## (1 0 0) InGa$_{4}$As$_{2}$Sb$_{3}$ surface in I$\bar{4}$m2, t$_{film}$ = 4.3 Å
TM results
calculated band-gap energy: 0.63 eV

## Y-Au-Ag-Al compound YAuAgAl in F$\bar{4}$3m, neutral Y-on-Au antisite defect (Y$_\text{Au}$), 32-atom supercell, referenced to the pure elements
TPSS results
remark: doubtful: it includes the strain energy of another functional's geometry
E$_{f}$: 2.00 eV

## (1 0 0) lithium zinc orthophosphate surface in I$\bar{4}$, t$_{film}$ = 7.1 Å
MACE-MPA-0 (machine-learned potential) results
γ$_{surf}$: 0.64 J/m^2

## diantimony trisulfide, neutral S-on-Sb antisite defect (S$_\text{Sb}$) (site 2 of 2) in a sheet, calculated in a cell of 30 atoms
DFT (PBEsol) results
vertical height h between the lowest and highest atoms: 3.015 Å
average nearest-neighbor outward relaxation at the defect site: -0.042 Å
largest displacement magnitude among host-lattice atoms: 0.326 Å

## CsKCd$_{2}$P$_{2}$ (cesium potassium cadmium phosphide) in P$\bar{3}$m1
DFT (PBEsol) results
V/N: 29.4 Å^3/atom

## Sc-Ir-Co compound Sc$_{3}$Ir$_{2}$Co in P$\bar{3}$m1, neutral Ir monovacancy (V$_\text{Ir}$) (site 2 of 3), calculated in a cell of 36 atoms
DFT (r2SCAN) results
average nearest-neighbor outward relaxation at the defect site: -0.037 Å
largest displacement magnitude among host-lattice atoms: 0.040 Å

## Sn$_{4}$Ge$_{4}$SSe$_{7}$ in Pm, neutral Sn monovacancy (V$_\text{Sn}$) (site 3 of 3), 32-atom supercell, referenced to the pure elements
DFT-LDA results
E$_{f}$: 1.75 eV

## BaIr$_{2}$As$_{2}$ (barium iridium arsenide) in I4/mmm, (1 0 1) slab, t$_{film}$ = 15.4 Å
DFT (r2SCAN) results
average nearest-neighbor distance ⟨d$_{NN}$⟩: 2.587 Å
distance between the top and bottom atomic planes of the slab: 14.66 Å
closest atom–atom distance: 2.341 Å

## InAlB$_{2}$N$_{4}$ in Pm, neutral B monovacancy (V$_\text{B}$) (site 1 of 2), calculated in a cell of 32 atoms
PBE0 results
calculated widest DOS gap near the Fermi level E$_{F}$: 1.859 eV
cell spin magnetic moment: 3 μ_B
max. atomic spin moment m$_{s}$: 0.545 μ_B

## Sc$_{6}$GeTe$_{3}$S$_{2}$ in C2
DFT (r2SCAN) results
B$_{0}$: 74 GPa

## Pb$_{3}$SnS$_{4}$ (lead tin sulfide) in P2$_{1}$/m, (0 1 0) slab, t$_{film}$ = 6.2 Å
PET-MAD-S 1.6 (machine-learned potential) results
γ$_{surf}$: 0.49 J/m^2

## Mo-Ru-Pt-Al compound Mo$_{5}$RuPtAl in Pmm2, neutral H at an interstitial site (H$_\text{i}$), 32-atom supercell, referenced to the pure elements
DFT (r2SCAN) results
E$_{f}$: 0.55 eV